Simulation summary

r2SCAN with the gap of HSE06, with independent particles run on Ru2Ge3 (ruthenium germanide) in #60 finished: largest principal value of the long-wavelength refractive index n∞ = 4.73, WDD single-effective-oscillator energy Eo = 3.0 eV